Simulation summary

In2TeSe, 2D sheet
functional: DFT (LDA)
remark: doubtful
ionization energy: 5.73 eV

NbSe2Cl2, 2D sheet, uniaxially strained in-plane by +1%, normal to a shortest lattice vector
functional: DFT (LDA)
ionization energy: 5.47 eV

ScGeBiTe4, 2D sheet, in-plane εxx = εyy = +1.5%
functional: DFT (r2SCAN)
remark: doubtful
ionization energy: 6.08 eV

BiTeCl, sheet
functional: hybrid DFT (HSE06)
remark: doubtful
ionization energy: 6.39 eV